compound, symmetry, method, result
RbTiIO6, P312, DFT-r2SCAN, main component Vzz of the EFG tensor at Rb -5.88 ×10²¹ V/m²; ηQ(Rb) 0.00; Rb quadrupolar coupling magnitude 19.0 MHz; highest pure quadrupole resonance frequency of rubidium 9.50 MHz; main component Vzz of the EFG tensor at Ti 2.00 ×10²¹ V/m²; ηQ(Ti) 0.00
BaZn2Sn2, I4/mmm, DFT-r2SCAN, main component Vzz of the EFG tensor at Ba 2.50 ×10²¹ V/m²; ηQ(Ba) 0.00; Ba quadrupolar coupling magnitude 14.3 MHz; highest pure quadrupole resonance frequency of barium 7.14 MHz; main component Vzz of the EFG tensor at Zn -4.08 ×10²¹ V/m²; ηQ(Zn) 0.00
TlMoH2Cl8, P-1, r2SCAN+U+rVV10, main component Vzz of the EFG tensor at H 2.03 ×10²¹ V/m²; ηQ(H) 0.02; H quadrupolar coupling magnitude 0.140 MHz; highest pure quadrupole resonance frequency of hydrogen 0.106 MHz
CaAl2Si6O16·5H2O, P21, DFT-r2SCAN, main component Vzz of the EFG tensor at Ca 1.56 ×10²¹ V/m²; ηQ(Ca) 0.82; Ca quadrupolar coupling magnitude 1.54 MHz; highest pure quadrupole resonance frequency of calcium 0.307 MHz
La₂YMgN, P4/mmm, r2SCAN+rVV10, main component Vzz of the EFG tensor at Mg 0.83 ×10²¹ V/m²; ηQ(Mg) 0.00; Mg quadrupolar coupling magnitude 4.01 MHz; highest pure quadrupole resonance frequency of magnesium 1.20 MHz; main component Vzz of the EFG tensor at N -0.38 ×10²¹ V/m²; ηQ(N) 0.00
Ba2Y2Ge4O13, C2/c, DFT-r2SCAN, main component Vzz of the EFG tensor at Ba 11.7 ×10²¹ V/m²; ηQ(Ba) 0.91; Ba quadrupolar coupling magnitude 66.9 MHz; highest pure quadrupole resonance frequency of barium 37.8 MHz; main component Vzz of the EFG tensor at Y -3.81 ×10²¹ V/m²; ηQ(Y) 0.81
Ta5Pd2, I4/mmm, DFT-r2SCAN, main component Vzz of the EFG tensor at Pd -8.72 ×10²¹ V/m²; ηQ(Pd) 0.00; Pd quadrupolar coupling magnitude 139 MHz; highest pure quadrupole resonance frequency of palladium 41.7 MHz
ZnIn₅Ga₄, C2/m, DFT-r2SCAN, main component Vzz of the EFG tensor at Zn -3.73 ×10²¹ V/m²; ηQ(Zn) 1; Zn quadrupolar coupling magnitude 11.0 MHz; highest pure quadrupole resonance frequency of zinc 2.91 MHz
Hf₂NiAu₃, P4mm, DFT-r2SCAN, main component Vzz of the EFG tensor at Ni -1.07 ×10²¹ V/m²; ηQ(Ni) 0.00; Ni quadrupolar coupling magnitude 4.20 MHz; highest pure quadrupole resonance frequency of nickel 2.10 MHz
Y₂Ni₄RuGa₃, P4̄m2, DFT-r2SCAN, main component Vzz of the EFG tensor at Y -2.03 ×10²¹ V/m²; ηQ(Y) 0.03; main component Vzz of the EFG tensor at Ru -3.69 ×10²¹ V/m²; ηQ(Ru) 0.00; Ru quadrupolar coupling magnitude 41.0 MHz; highest pure quadrupole resonance frequency of ruthenium 12.3 MHz
Sc6Te3Se2S, C2/m, DFT-r2SCAN, main component Vzz of the EFG tensor at Se -3.43 ×10²¹ V/m²; ηQ(Se) 0.06; main component Vzz of the EFG tensor at S -0.50 ×10²¹ V/m²; ηQ(S) 0.43; S quadrupolar coupling magnitude 0.832 MHz; highest pure quadrupole resonance frequency of sulfur 0.429 MHz
KGdSe4, P4/nbm, r2SCAN+rVV10, main component Vzz of the EFG tensor at K -0.83 ×10²¹ V/m²; ηQ(K) 0.00; K quadrupolar coupling magnitude 1.21 MHz; highest pure quadrupole resonance frequency of potassium 0.604 MHz; main component Vzz of the EFG tensor at Gd 2.85 ×10²¹ V/m²; ηQ(Gd) 0.00
Ba2NiMnClF7, P21/m, r2SCAN+U, main component Vzz of the EFG tensor at Ni 3.46 ×10²¹ V/m²; ηQ(Ni) 0.02; Ni quadrupolar coupling magnitude 13.6 MHz; highest pure quadrupole resonance frequency of nickel 6.78 MHz; main component Vzz of the EFG tensor at Mn 3.88 ×10²¹ V/m²; ηQ(Mn) 0.11
Ca₂AuZn₄Ga₃, P4̄m2, DFT-r2SCAN, main component Vzz of the EFG tensor at Ca 0.90 ×10²¹ V/m²; ηQ(Ca) 0.48; Ca quadrupolar coupling magnitude 0.887 MHz; highest pure quadrupole resonance frequency of calcium 0.186 MHz
Cr₂CoRu, Pmmm, DFT-r2SCAN, main component Vzz of the EFG tensor at Co 1.93 ×10²¹ V/m²; ηQ(Co) 0.12; Co quadrupolar coupling magnitude 19.6 MHz; highest pure quadrupole resonance frequency of cobalt 4.20 MHz; main component Vzz of the EFG tensor at Ru -2.82 ×10²¹ V/m²; ηQ(Ru) 0.34
C₁₆H₂₈Cl₂N₄PdS₂, P1̄, r2SCAN+rVV10, main component Vzz of the EFG tensor at S -25.6 ×10²¹ V/m²; ηQ(S) 0.64; S quadrupolar coupling magnitude 43.0 MHz; highest pure quadrupole resonance frequency of sulfur 22.9 MHz; main component Vzz of the EFG tensor at Cl 18.1 ×10²¹ V/m²; ηQ(Cl) 0.17
RuAgSn₄, I4/mcm, DFT-r2SCAN, main component Vzz of the EFG tensor at Sn 11.8 ×10²¹ V/m²; ηQ(Sn) 0.64
Y₄PdSn₈, Pmm2, DFT-r2SCAN, main component Vzz of the EFG tensor at Pd 0.62 ×10²¹ V/m²; ηQ(Pd) 0.09; Pd quadrupolar coupling magnitude 9.83 MHz; highest pure quadrupole resonance frequency of palladium 2.94 MHz
SrCaAu4, Immm, DFT-r2SCAN, main component Vzz of the EFG tensor at Sr 1.48 ×10²¹ V/m²; ηQ(Sr) 0.48; Sr quadrupolar coupling magnitude 10.9 MHz; highest pure quadrupole resonance frequency of strontium 1.78 MHz; main component Vzz of the EFG tensor at Ca -1.55 ×10²¹ V/m²; ηQ(Ca) 0.45
C20H14F4N4O2, P-1, r2SCAN+rVV10, main component Vzz of the EFG tensor at O -14.6 ×10²¹ V/m²; ηQ(O) 0.29; O quadrupolar coupling magnitude 9.03 MHz; highest pure quadrupole resonance frequency of oxygen 2.66 MHz
TbCo₂In, Pmma, DFT-r2SCAN, main component Vzz of the EFG tensor at In 4.80 ×10²¹ V/m²; ηQ(In) 0.18; In quadrupolar coupling magnitude 89.6 MHz; highest pure quadrupole resonance frequency of indium 14.9 MHz
AgSb(PO₄)₂, P3̄, DFT-r2SCAN, main component Vzz of the EFG tensor at P -5.78 ×10²¹ V/m²; ηQ(P) 0.00
YCu₂Sn, P6₃/mmc, DFT-r2SCAN, main component Vzz of the EFG tensor at Sn 2.59 ×10²¹ V/m²; ηQ(Sn) 0.00
Ca₂Ag₃GaAl₄, P4̄m2, DFT-r2SCAN, main component Vzz of the EFG tensor at Ca 1.35 ×10²¹ V/m²; ηQ(Ca) 0.34; Ca quadrupolar coupling magnitude 1.34 MHz; highest pure quadrupole resonance frequency of calcium 0.283 MHz; main component Vzz of the EFG tensor at Ga -3.55 ×10²¹ V/m²; ηQ(Ga) 0.00